Simulation summary

- a-In-Zn-O (cation ratio In:Zn = 5:1), In atom (bonded to 5 O; to 4 O without the defect; 2.99 Å from the defect) at an O vacancy (charge +2; the missing O was bonded to 3 In; nearest metals In at 2.3 Å, In at 2.5 Å, In at 3.0 Å, In at 3.6 Å and In at 3.7 Å): HSE06 on r²SCAN geometries (remark: such values missed their lab check, which had only other elements; a learned potential made the glass; includes a lasting rearrangement of the glass) C_Q(¹¹⁵In) -305 MHz